Simulation summary

orthorhombic BaIn2Se4 (Fddd), indium-on-selenium antisite defect, Wyckoff position 32h (0.02, 0.09, 0.75), at the chemical potential limit most favourable to the defect; r²SCAN+rVV10 with HSE06 band edges (remark: further charges may be stable); formation energy with Fermi level at valence band top (charge +3) -1.02 eV; formation energy with Fermi level at valence band top (charge +1) 0.06 eV
monoclinic Sr6SeS5 (C2/m), selenium self-interstitial, in the growth environment that most promotes this defect; r²SCAN+rVV10 with HSE06 band edges; formation energy with Fermi level at valence band top (charge +1) 1.22 eV; formation energy with Fermi level at valence band top (charge 0) 1.62 eV; formation energy with Fermi level at valence band top (charge -2) 8.14 eV
Mg3BiN (Pm-3m), interstitial Bi, in the growth that favours it most; r²SCAN with HSE06 band edges (remark: further charges may be stable); formation energy with Fermi level at valence band top (charge 0) 6.70 eV; formation energy with Fermi level at valence band top (charge -1) 7.28 eV
monoclinic Sr6Y2Ga4O15 (C2), gallium-site manganese, 4c site (0.01, 0.51, 0.23), most favorable growth conditions for this defect; r²SCAN with HSE06 band edges (remark: further charges may be stable); formation energy with Fermi level at valence band top (charge 0) 1.00 eV
R-Nb2O5, oxygen self-interstitial, in the growth environment that most promotes this defect; r²SCAN with HSE06 band edges (remark: further charges may be stable); formation energy with Fermi level at valence band top (charge +3) -1.21 eV; formation energy with Fermi level at valence band top (charge +2) -0.11 eV; formation energy with Fermi level at valence band top (charge +1) 0.97 eV; formation energy with Fermi level at valence band top (charge 0) 1.80 eV
tetragonal perovskite BaTiO3, oxygen-site arsenic, 1b position, fractional coordinates 0.5, 0.5, 0.04, optimal growth conditions for forming the defect; r²SCAN with HSE06 band edges (remark: further charges may be stable; By its imaginary polar vibration the perfect crystal would distort at 0 K, and these numbers are for the undistorted form); formation energy with Fermi level at valence band top (charge +3) -2.56 eV; formation energy with Fermi level at valence band top (charge +2) -0.02 eV; formation energy with Fermi level at valence band top (charge +1) 2.23 eV; formation energy with Fermi level at valence band top (charge 0) 4.67 eV; formation energy with Fermi level at valence band top (charge -1) 7.06 eV
triclinic Ba3SrSb2O9 (P-1), antimony-site tungsten, most favourable growth environment for this defect, position 2i, (x, y, z) = (0.31, 0.65, 0.34); r²SCAN with HSE06 band edges; formation energy with Fermi level at valence band top (charge +1) -2.78 eV; formation energy with Fermi level at valence band top (charge -1) 5.17 eV
beta-SbO2 (C2/c), oxygen-site carbon, Wyckoff site 8f, x = 0.19, y = 0.45, z = 0.68, optimal growth conditions for forming this defect; r²SCAN with HSE06 band edges; formation energy with Fermi level at valence band top (charge +3) 1.50 eV
BaNb2O6 (Pbam), Mo on Nb's site, in the growth that favours it most; r²SCAN with HSE06 band edges; formation energy with Fermi level at valence band top (charge +1) -2.38 eV; formation energy with Fermi level at valence band top (charge 0) 0.77 eV; formation energy with Fermi level at valence band top (charge -1) 4.01 eV; formation energy with Fermi level at valence band top (charge -3) 12.41 eV
orthorhombic WO3 (Pbcm), vacancy on the tungsten sublattice, in the growth environment that most promotes this defect; r²SCAN with HSE06 band edges (remark: The perfect crystal gains by a distortion that a defect or a carrier set off in the larger supercell, so it is probably unstable at 0 K, and these numbers are for the undistorted form); formation energy with Fermi level at valence band top (charge +2) 4.63 eV; formation energy with Fermi level at valence band top (charge +1) 6.28 eV; formation energy with Fermi level at valence band top (charge -1) 9.24 eV; formation energy with Fermi level at valence band top (charge -2) 10.79 eV
monoclinic Sr2V2O7 (C2/m), vanadium-site silicon, in the growth environment that most promotes this defect; r²SCAN with HSE06 band edges (remark: further charges may be stable); formation energy with Fermi level at valence band top (charge 0) 2.32 eV; formation energy with Fermi level at valence band top (charge -1) 4.06 eV
trigonal Y2ScN3 (P-3m1), scandium self-interstitial, in the growth environment that most promotes this defect; r²SCAN with HSE06 band edges (remark: further charges may be stable); formation energy with Fermi level at valence band top (charge +3) 0.29 eV; formation energy with Fermi level at valence band top (charge +2) 1.27 eV; formation energy with Fermi level at valence band top (charge +1) 2.26 eV